With r²SCAN+rVV10, we obtain for RbCs3Te2 (P-4m2) an ab-plane effective electron mass of 0.33 mₑ and a m_e*[001] of 0.34 mₑ.